O6SnSr2Zr (I4/m) by PBEsol -> effective mass of electrons 0.51 m_e